Simulation summary

Within r²SCAN+D3(BJ), monoclinic TaTi2ReS8 in P2/m is found to have an avg. NN distance at the Ti site (6 neighbors) of 2.416 Å.
orthorhombic Ag2TeO3 in Pma2 was studied in PBE+D4 (remark: doubtful: it includes the strain energy of another functional's geometry), where its E_f equals -0.44 eV/atom.
cubic Cu2AuSn in Fm-3m was studied in LDA, where its calculated E_g equals 0.00 eV.
Within LDA, monoclinic Sn5Ga3 in C2/m (on the lattice of In5Ga3) is found to have a total DOS at the Fermi energy of 0.469 states/eV per atom.
trigonal K2BiAsSnS6 in P3 (+3% biaxial strain in the (0001) plane) was studied in LDA, where its volume equals 26.2 A^3/atom.
InV4AlO8 in C2/m was studied in PBE+U, where its maximum local spin moment equals 2.410 μ_B.
Within PBE, TiRuFe2O6 in R3 is found to have a net magnetic moment μ of 0.00 μB per atom.
tetragonal HfZrO4 in P-4m2 (+2.4% uniaxial strain along [001]) was studied in PET-MAD-S 1.6 (machine-learned potential), where its E(ε) − E(0) equals 5.584 meV per atom and its uniaxial stress (tension positive) equals 6.378 GPa.
Within PBEsol, TaZrC2 in P4/nmm is found to have a mass density of 10.44 g/cc, a mean nearest-neighbour (NN) spacing of 2.217 Å, a lattice constant a of 3.219 Å, a c of 9.099 Å and an avg. NN distance at the Ta site (6 neighbors) of 2.253 Å.
tetragonal perovskite PbVO3 (+2.25% biaxial strain in the (001) plane) was studied in HSE06, where its maximum local spin moment equals 1.003 μ_B.
trigonal TiNbN2 in P321 was studied in MACE-MPA-0 (machine-learned potential), where its E_f equals -1.19 eV/atom.
Within PBE, trigonal Ga3AlN3P in P3m1 is found to have an E_f of -0.43 eV/atom.